First-principles data

GaS, neutral gallium-on-sulfur antisite defect in a sheet, periodic cell with 36 atoms by PBE => electron work function 5.10 eV